Simulation summary

Calculations on CuAlSe2 (space group Amm2) with rev-vdW-DF2 yield an energy of formation of -0.37 eV per atom. With HSE06@PBE, we obtain for orthorhombic ordered InSe$_{0.5}$S$_{0.5}$ (space group #31) a calculated band gap of 1.15 eV. Calculations on rhombohedral Ca$_{2}$Si$_{3}$C (space group #155) with WC yield a density of states within about 0.4 eV of the Fermi level of 0.303 states/eV per atom. With PBE+D4, we obtain for the (010) surface of Au2S3 (space group Fdd2) (10.6 Å film) (remark: doubtful: it includes the strain energy of another functional's geometry) a surface energy of 0.72 J/m². Calculations on the tetragonal ordered Cs$_{0.5}$Rb$_{0.5}$Cl (1 1 0) surface (space group #123) (10.1 Å film) with HSE06@PBE yield an ionization potential of 6.77 eV. Calculations on the half-Heusler MnPtSb (1 1 0) surface (6.5 Å film) with GGA-PBEsol yield a calculated band gap of 0.00 eV. With RPBE, we obtain for the trigonal Li$_{2}$FCl (11-20) surface (space group #156) (7.1 Å film) (remark: doubtful: it includes the strain energy of another functional's geometry) a surface energy of -0.03 J/m². With GGA-PBE, we obtain for the orthorhombic PtNiGe$_{2}$ (0 1 0) surface (space group #26) (12.1 Å film) a work function of 4.70 eV. With GGA-PBEsol, we obtain for the orthorhombic Mn$_{2}$FeGe (1 0 0) surface (space group #40) (6.2 Å film) (remark: doubtful) a density of states within about 0.2 eV of the Fermi level of 1.074 states/eV per atom, a spin polarisation near the Fermi level of -14.08 % and a largest spin moment on one atom of 2.310 μB. Calculations on tetragonal SnO$_{2}$ (tin dioxide) (space group #87) with HSE06@PBE yield a calculated band gap of 3.24 eV. In experiments on SnO2 (P42/mnm), the band gap is 3.6 eV (n-type). Calculations on In2Ga3AlAs6 (space group Cm) with r²SCAN yield a volume of 24.5 Å³ per atom. With GGA-PBE, we obtain for Sb incorporated on the Sn sublattice in tetragonal Sr$_{2}$HfSnO$_{6}$ (space group #87) (1 in 4) (remark: doubtful) a substitution energy of 1.82 eV.